We ran transition-state theory on rev-vdW-DF2//r2SCAN+rVV10 (no better than guessing on published processes) on the initial uptake of tetraisopropoxohafnium with no inhibitor on pair of bare Ru(0001) and, as its reference, amorphous HfO2 with 6.7 OH/nm² (p_precursor = 10 Pa) (remark: this method missed its lab check on sticking probabilities; first steps on ideal surfaces, not a film's selectivity; one patch of a glass that a learned potential made; this approach missed its lab check on selectivity; uptake on HfO2 may be too high; uptake on Ru(0001) may be too high) and found that its log10 of the uptake rate ratio of Ru(0001) to HfO2 at 150 °C is 0.0, its log10 of the uptake rate ratio of Ru(0001) to HfO2 at 250 °C is 0.0 and its log10 of the uptake rate ratio of Ru(0001) to HfO2 at 350 °C is 0.0.